Crystal, Case, Theory, Remark, Result
bare CoSi2(111) slab whose topmost trilayer is Si–Co–Si, "N atom (bonded to 2 C and Ta; N-C 1.45 to 1.46 Å, N-Ta 1.98 Å) of intact adsorbed Ta(NMe2)5, adsorbed at a surface density of 0.91 × 10¹⁴ per cm²", PBEsol ΔSCF on r2SCAN+rVV10 geometries, "not checked against measurements; at best metastable, as a reacted form is lower; the hole is probably overscreened in this small cell; a charge-transfer final state, so the main line may lie higher", "core-level N 1s binding-energy shift (relative to N bonded to 2 C and Ta in gaseous Ta(NMe2)5, a mean over 5 such atoms, after adding the adsorbate-free surface's work function) 1.43 eV"
α-cristobalite SiO2(101) with 4.9 single silanols per nm², "etch step (*O)SiF2(CH3) + H2O(g) → *OH + SiF2(CH3)(OH)(g) (H2O breaking the last Si-O back bond), 1.63 nm² cell", HSE06-D3(BJ)//r2SCAN+rVV10 with a ωB97M-V cluster correction, not checked against measurements, "E_ads of the reactant (negative if bound) -0.65 eV; reaction energy from separated reactants to separated products 0.41 eV; reaction energy ΔEr (free reactants to adsorbed products, desorption excluded) -0.29 eV; desorption energy of the gas-phase product 0.70 eV"
gas-phase dissociative ionization e⁻ + Te(NEt2)(OH) → Te(NEt2) + OH⁺ + 2 e⁻, -, ωB97M-V//ωB97X-D3(BJ), not checked against measurements, 0 K thermochemical limit for the reaction 15.68 eV
gas-phase formation of Cu(CH3CH2O) and HCl from CuCl and CH3CH2OH by protonolysis, -, ωB97X-D3(BJ), -, reaction entropy change ΔS at 298 K and a pressure of 1 bar -0.3 J/(mol K); ΔZPE_rxn -13.2 kJ/mol